Calculated properties

Compound; Space group; Case; lab value; Method; Result
TiAl; #166; -; -; DFT (PBE); density of states within about 0.2 eV of the Fermi level 1.085 states/eV per atom
WMoSe4; #59; under uniaxial strain of -1.5% in the [001] direction; -; GFN1-xTB (tight binding); volume 19.1 Å³/atom
ZrSnS4; -; nanosheet; -; DFT-LDA; electron affinity 6.51 eV
YScInN3; #8; -; -; DFT-LDA; hole mass (harmonic mean over directions) 0.446 m_e
Sb2O5; #14; ε_biax = -1.6% in the (100) plane; -; r2SCAN meta-GGA; "longest distance from O to its first shell of neighbours 2.149 Å; strain normal to the (100) plane 1.370 %"
Hf2Zr4CO5; P3m1; -; -; DFT (PBEsol); "density 9.552 g/cm³; mean distance to the nearest neighbour 2.246 Å; lattice constant a 3.227 Å; lattice constant c 15.69 Å; mean distance from the O site to its 6 nearest neighbours 2.284 Å"
YInAlN3; P-3m1; P-3m1 order with 33% unlike pairs; -; DFT (PBE); energy of formation -0.67 eV/atom
Co; I-43m; -; Co (phase not stated): band gap = 0 eV (a metal, no gap); DFT (PBE); calculated band gap 0.00 eV